r2SCAN meta-GGA run on S substituting for W at the coincidence interface of tetragonal WSi2(110) with Si-terminated 3C-SiC(111), substitutional on W (0.6 Å from the interface plane, one solute per 0.71 nm²), 4:9 commensurate cells, misorientation 0.2°, SiC strains -1.7% and -2.5% (remark: not checked against measurements; an idealized interface, with no sites tried inside the SiC; the solute relaxes over 1 Å off that site) finished: segregation energy from substitutional solution in the WSi2 bulk (negative when the solute is bound) = -3.22 eV
r2SCAN meta-GGA run on low-density amorphous InGaZnO4 (5.53 g/cm³), O atom (bonded to 1 In and 2 Ga; 2.67 Å from the defect) at an O vacancy holding one H (charge -1; as H on metal; the missing O was bonded to 2 In, 1 Ga and 1 Zn; nearest metals Zn at 1.6 Å, In at 2.0 Å, In at 2.7 Å, Ga at 3.3 Å and Zn at 3.4 Å) (remark: such values missed their lab check; a learned potential made the glass; metals trap two of the electrons, and in HSE06 such forms are almost never as stable as charge +1; includes a lasting rearrangement of the glass; the sign means little, as η is near 1) finished: ¹⁷O QCC (C_Q) = 3.62 MHz, quadrupole asymmetry parameter η = 1
CCSD(T)//PBE0-D3(BJ) run on gas-phase reaction SeH(NiPr2) → Se + HNiPr2 (remark: not checked against measurements; the products need a change of spin) finished: ΔH‡_298K for a single step = 127.1 kJ/mol
PBE0-D3(BJ)/SMD//B3LYP-D4 with no outer waters run on aqueous conversion of [Fe(C2H8N2)2(H2O)2]³⁺ (octahedral, doublet, ligand bound by 4 amine N) to [Fe(C2H8N2)(C2H9N2)(OH)(H2O)2]³⁺ (octahedral, sextet, ligand bound by 3 amine N, protonated at amine N), balanced by liquid water; ligand, in any protonation state: ethylenediamine (remark: not checked against measurements) finished: standard Gibbs free energy change at 25 °C = -36.9 kJ/mol